{"formula": "the gas-phase oxidative addition MoI4 + H2O → MoH(OH)I4", "xc": "ωB97X-D3(BJ)", "Hirshfeld partial charge on Mo in the reaction product [e]": 0.48}